1. WFeBi$_{2}$ in Pm: r²SCAN+rVV10 density 11.44 g/cm³, energy above competing phases 91 meV/atom, cohesive energy 4.51 eV/atom, states at Fermi level 0.43 per eV per atom
2. Na$_{6}$NiO$_{4}$ in Cmc2$_{1}$: r²SCAN+U density 3.03 g/cm³, energy above competing phases 22 meV/atom
3. Cu9Ta10F60 in I4/m: r²SCAN+U density 3.02 g/cm³, energy above competing phases 61 meV/atom
4. Mn2VS3 in Immm: r²SCAN+rVV10 density 4.29 g/cm³, energy above competing phases 38 meV/atom, cohesive energy 4.66 eV/atom